First-principles data

Calculations on the recoil ejection of SiF from the surface of (2×1)-reconstructed Si(100) surface with one Cl per dimer atom, of which 3.4 per nm² are then replaced with F (individual trajectory after a 8.091 eV surface-normal kick toward the vacuum on SiF as a whole, linked to the slab by 3 Si–Si bonds, its Si located 1.93 Å below the uppermost atom, 1.18 nm² cell at 0 K) with r2SCAN molecular dynamics yield a vertical displacement of SiF at 112.05 fs of 3.53 Å and a vertical displacement of SiF at 141.48 fs of 4.02 Å.